Compound & Space group & Case & Theory & γ$_{surf}$ [J m-2] \\
\hline
Li$_4$RhH$_4$ & I4/m, No. 87 & (101) surface & GGA-PBEsol & 0.73 \\
BeGeP$_2$ & I$\bar{4}$2d, No. 122 & (110) surface & r²SCAN & 1.12 \\
ordered Mg$_{0.8}$Cd$_{0.2}$Te & P3m1, No. 156 & (11$\bar{2}$1) surface & r²SCAN+rVV10 & 0.47 \\
Cu$_4$SiP$_{11}$ & P$\bar{4}$, No. 81 & (001) surface & r²SCAN & 0.78 \\